Simulation summary

Calculations on Ca3Al2N4 (Pnna) with r2SCAN meta-GGA yield a distance between the nearest aluminum and nitrogen atoms of 1.87 Å and a distance between the nearest calcium and nitrogen atoms of 2.37 Å.
Calculations on CuMoO4-III (P-1, No. 2) with r2SCAN meta-GGA yield a distance between the nearest molybdenum and oxygen atoms of 1.76 Å and a distance between the nearest copper and oxygen atoms of 1.93 Å.
With r2SCAN meta-GGA, we obtain for orthorhombic Sc6NiRh2 (Fmmm, No. 69) a distance between the nearest scandium and nickel atoms of 2.77 Å and a distance between the nearest scandium and rhodium atoms of 2.77 Å.
Calculations on rhombohedral GaTi3VSe8 (R3m, No. 160) with r2SCAN meta-GGA yield a distance between the nearest gallium and selenium atoms of 2.43 Å, a distance between the nearest titanium and selenium atoms of 2.46 Å and a distance between the nearest vanadium and selenium atoms of 2.53 Å.